Simulation summary

crystal & space group & case & theory & remark & result \\
\hline
amorphous gallium zinc oxide with an atomic Ga:Zn ratio of 1:2 & - & Ga atom (bonded to 4 O; 3.46 Å from the defect) at an O vacancy (charge 0; the missing O was bonded to 1 Ga and 2 Zn; nearest metals Zn at 1.4 Å, Ga at 1.5 Å, Zn at 2.2 Å, Ga at 3.2 Å and Ga at 3.5 Å) & r²SCAN & not checked against measurements; a learned potential made the glass; with the core hole its sign may differ & initial-state ΔBE(Ga 1s) vs. the Ga mean in the defect-free film -0.02 eV; initial-state Ga 1s core-level shift (CLS) from the same atom's binding energy in the pristine structure -0.07 eV \\
gas-phase dissociative ionization e⁻ + InCl(NEtMe) → InCl + NEtMe⁺ (rearranged) + 2 e⁻ & - & - & B2GP-PLYP-D3(BJ)//ωB97X-D3(BJ) & not checked against measurements & 0 K thermochemical threshold energy 5.71 eV \\
h-BN & P6$_{3}$/mmc, No. 194 & boron-site manganese & HSE06 & this method missed its lab check on levels & zero-phonon line (ZPL) for hole capture at q = -1 3.31 eV; reorganisation energy λ for hole capture by a centre of charge -1 0.49 eV; mean phonon energy ħω for hole capture at q = -1 119 meV; lower-bound Huang-Rhys factor for capture of a hole by the defect with charge -1 4.1; classical barrier for nonradiative hole capture in charge state -1 4.09 eV; emission peak energy for radiative hole capture in charge state -1 2.82 eV \\
reaction Rh(MeCp)(chd)* → Rh(cyclo[CH2CHCHCHCHCH])(MeCp)* + H* on Rh(111) & - & chd: 1,3-cyclohexadiene & RPBE//rev-vdW-DF2 & the reactant is unbound in this method, so this means little & intrinsic activation energy of the surface step, from the adsorbed reactant 0.61 eV \\
amorphous phase of In-Ga-Zn-O with 2:1:2 cation stoichiometry & - & Zn atom (bonded to 4 O; 3.70 Å from the defect) at interstitial H (charge -1; as a hydroxyl; nearest metals Ga at 2.3 Å, In at 2.4 Å, Zn at 2.7 Å, In at 2.7 Å and Zn at 2.8 Å) & LAK on r²SCAN geometries & such values missed their lab check; a learned potential made the glass; it may ionize in a larger cell; metals trap two of the electrons, and in HSE06 such forms are almost never as stable as charge +1 & electric quadrupole interaction constant C_Q(⁶⁷Zn) 29.9 MHz \\
gas-phase reaction SiH3OCH(CH2N(CH3)2)(CH3) → SiH3OCH(CH2NCH3)(CH3) + CH3 & - & - & a collision-limit estimate on PBE0-D3(BJ) with Lindemann falloff & not checked against measurements & upper bound on the rate constant as log10(k/s⁻¹), 300 °C, 100 Pa N$_{2}$ -9.1 \\
Ru (0001), bare & - & reaction HfCl4 → HfCl3* + Cl* at a full inhibitor layer of isopropanol (bound by iPrOH → C3H7O* + ½ H2; 3.8 per nm²), 1.57 nm² slab cell, gas phase at 10 Pa & transition-state theory on optB88-vdW//r²SCAN+rVV10 & not checked against measurements; from a constrained structure, not a true saddle; the inhibitors move aside, over an unknown barrier; the top may be a constrained point on the way into the layer; with estimated vibrations & log10 of the net turnover frequency in s⁻¹ at 150 °C, neglecting competing reactions 0.4; log10 of the net turnover frequency in s⁻¹ at 250 °C, neglecting competing reactions -0.2; log10 of the net turnover frequency in s⁻¹ at 350 °C, neglecting competing reactions -2.2 \\
diamond cubic Si & Fd-3m & interstitial Fe next to interstitial H, net spin 3 μB at charge +2 and 2 μB at charge +1, in a metastable form at charge +2 & DD-r²SCAN & one charge would lose its carrier to a band; such values missed their lab check & E$_{em}$^vert (e⁻ capture, initial q = +2) 1.04 eV; Franck-Condon photoionization energy for hole release from charge +2 0.11 eV \\
Σ3 [1$\bar{1}$0] asymmetric tilt grain boundary joining the (77$\bar{5}$) and ($\bar{1}$ $\bar{1}$ 11) planes in rocksalt TiN & - & - & RPBE & not checked against measurements & separation energy 1.93 J m-2 \\
amorphous SiO$_{2}$ capped with amorphous HfO$_{2}$ & - & Si atom (bonded to 3 O at 1.58 to 1.62 Å and 1 F at 1.63 Å; bonded to the added F; 1.4 Å into the amorphous SiO2 from the interface) at an O vacancy with added F (charge +1; 0.1 Å into the amorphous HfO2 from the interface) in a stack & PBEsol ΔSCF on HSE06 geometries & atoms' shifts narrowly missed their lab check; one small model of the interface; the frozen core made Si's shifts 12% too large in test molecules & Si 2p core-level shift relative to the same atom in the defect-free structure 1.56 eV; Si 2p core-level shift in the initial-state approximation, with respect to the same atom in the absence of the defect 1.35 eV; ΔE$_{B}$^final(Si 2p), screening term only, vs. the same atom without the defect 0.21 eV \\
fluorinated (110)-oriented rutile SnO$_{2}$ with surface F densities of 4.7 nm⁻² (terminal) and 4.7 nm⁻² (bridging) & - & surface F atom (bonded to 2 Sn; 0.8 Å below the surface's top heavy atom; one of 6 alike) & r²SCAN on r²SCAN+rVV10 geometries & - & initial-state Bader charge of F (no core hole) -0.72 e; final-state partial charge on F from Bader analysis, including the charge of the core hole -0.01 e \\
InGaZnO$_{4}$ quenched into the amorphous state at 3 K ps⁻¹ & - & O atom (bonded to 2 In and 1 Zn; 2.77 Å from the defect) at an O vacancy (charge +2; the missing O was bonded to 2 In and 1 Ga; nearest metals In at 2.5 Å, In at 2.6 Å, Ga at 2.6 Å, Ga at 3.2 Å and Zn at 3.2 Å) & LAK on r²SCAN geometries & such values missed their lab check; a learned potential made the glass & C_Q (e²qQ/h) of ¹⁷O 4.55 MHz \\
GaN(000$\bar{1}$) surface with hydrogen adatoms & - & reaction SiH4(g) + H* → SiH3* + H2(g) (exchange with a surface group; the molecule's H atom bonds to the surface group's H atom, and the rest of the molecule stays on the surface) at a surface N atom, 0.75 ML H coverage, 1.05 nm² surface cell & r²SCAN+rVV10 & - & q$_{B}$(reacting N, TS) -1.57 e; q$_{B}$(reacting Si, TS) 2.85 e \\
a-Al$_{2}$O$_{3}$ with an OH site density of 7.2 sites/nm² & - & reaction O-[C3H9Si]* + MoCl5 → O-MoCl4* + [C3H9Si]Cl at a full inhibitor layer of (dimethylamino)trimethylsilane (bound by SiMe3(NMe2) + H* → SiC3H9* + C2H7N; 2.7 per nm²), less one molecule per cell,, 1.11 nm² slab cell, gas phase at 10 Pa & transition-state theory on optB88-vdW//r²SCAN+rVV10 & not checked against measurements; one patch of a glass that a learned potential made; the slab has a lower form; with estimated vibrations & decadic logarithm of the rate coefficient in s⁻¹ for reaction out of the adsorbed state at 400 °C 1.2 \\
LiAl as a non-crystalline solid & - & melt-quench model & LDA on PBEsol geometries & a learned potential made the glass & N(E$_{F}$) 0.29 states/(eV atom); energy above the Fd-3m crystal 0.115 eV/atom \\
amorphous indium zinc oxide with an atomic In:Zn ratio of 2:1 & - & In atom (neighbours O at 2.08, 2.18, 2.22, 2.26 and 2.28 Å; nearest metal In at 3.01 Å; 1.88 Å from the defect) at an O vacancy (charge +1; the missing O was bonded to 3 In; nearest metals In at 1.5 Å, In at 1.9 Å, In at 3.4 Å, Zn at 3.5 Å and In at 3.5 Å) & LAK on r²SCAN geometries & a learned potential made the glass; it may ionize in a larger cell; this form is never the stable one in HSE06 & local s spin magnetization inside the PAW sphere 0.028 electrons; p component of the local spin magnetization in the PAW sphere 0.035 electrons; n$_{d}$↑ − n$_{d}$↓ in the atom's PAW sphere 0.012 electrons \\
near-interfacial O vacancy in the Al$_{2}$O$_{3}$/GaAs(001) heterostructure (Ga-terminated substrate) & - & 0.1 Å into the amorphous Al2O3 from interface 1, the upper cation-terminated (001) face of GaAs against Al2O3, total charge +1, reaction: H in the O vacancy → the vacancy + H on a nearby anion & HSE06 + transition-state theory with a kT/h prefactor & one path at one site in one model; the products have a lower arrangement; not checked against measurements & log10 of the backward rate constant in s⁻¹, including ZPE correction, at 125 °C 8.6; log10 of the backward rate constant in s⁻¹, including ZPE correction, at 400 °C 10.6 \\
cubic perovskite SrTiO$_{3}$ & - & interstitial ruthenium & DD-RSH-CAM & a lower state may be missing; a charge may not be stable; this method missed its lab check on levels & zero-phonon line (ZPL) for hole capture at q = +2 2.55 eV; reorganisation energy λ for hole capture by a centre of charge +2 1.18 eV; mean phonon energy ħω for hole capture at q = +2 74 meV; lower-bound Huang-Rhys factor for capture of a hole by the defect with charge +2 16.1; classical barrier for nonradiative hole capture in charge state +2 0.39 eV; emission peak energy for radiative hole capture in charge state +2 1.36 eV \\
bare monoclinic HfO2(001) & - & ordered monolayer of the sulfonic acid C4H10O3S (R-SO3H → RSO3* + H*, R = butyl, H* on a surface anion), 2.53 molecules per nm², 2 per cell & rev-vdW-DF2 & includes a rearrangement of the surface & no. of gauche bonds in tails 0 per cell; average number of bonds formed with the substrate 2 per molecule; mean molecule–substrate oxygen–hafnium bond distance 2.20 Å \\
the aqueous cleavage of the Si-N bond of Si(NH2)3-N(SiH3)2 (a cluster model of silicon nitride) by acid hydrolysis with H3O⁺ & - & 3 further explicit waters, etchant at 1 mol/L, associative path & LC-ωPBE-D3(BJ)/SMD//B3LYP-D4 & this method missed its lab check; probably overstates the barrier, as another protonated group would leave first; ωB97M-V's Si-N barriers are far below those from measured etch rates & activation free energy at 25 °C (largest rise from the reactants or any earlier minimum) 74.6 kJ/mol; log10(k$_{Eyring}$/s⁻¹) per bond at 25 °C with 1 mol/L etchant -0.3 \\
cleavage of iodine from surface-bound SiI$_{3}$, with SiI$_{2}$ and I both staying adsorbed, on tetragonal WSi$_{2}$(112) terminated by silicon & - & - & harmonic transition-state theory on r²SCAN+rVV10//rev-vdW-DF2 & the same calculation in rev-vdW-DF2 missed its lab check on barriers; a pose with a barely broken bond is lower & log10 of the backward rate constant in site⁻¹ s⁻¹ at 300 °C and unit coverages 3.5 \\
polar orthorhombic (Pca21) ZrO2 & - & (111) film at +1% biaxial strain, uniform polarization reversal with oxygen crossing the cation planes, through Pbcm & HSE06 on r²SCAN+rVV10 geometries & not checked against measurements & switching barrier E$_{b}$ 174.1 meV per formula unit \\
bare W(110) & - & reaction HfCl4 → HfCl3* + Cl* at a full inhibitor layer of butanethiol (bound by BuSH → C4H9* + S* + ½ H2; 2.7 per nm²), less one molecule per cell,, 1.48 nm² cell & rev-vdW-DF2//r²SCAN+rVV10 & not checked against measurements; an unconfirmed saddle & transition-state energy relative to the separated reactants -2.04 eV; E$_{TS}$(inhibited) − E$_{TS}$(uninhibited), each at its best site 0.58 eV \\
glassy Ga$_{2}$O$_{3}$ & - & Ga atom (neighbours O at 1.90, 1.94, 1.95, 1.97 and 1.98 Å; nearest metal Ga at 2.76 Å; 4.47 Å from the defect) at an O vacancy (charge +1; the missing O was bonded to 3 Ga; nearest metals Ga at 1.9 Å, Ga at 2.3 Å, Ga at 2.9 Å, Ga at 3.2 Å and Ga at 3.5 Å) & LAK on r²SCAN geometries & a learned potential made the glass; this form is never the stable one in HSE06 & local s spin magnetization inside the PAW sphere 0.001 electrons; p component of the local spin magnetization in the PAW sphere -0.001 electrons; n$_{d}$↑ − n$_{d}$↓ in the atom's PAW sphere 0.000 electrons \\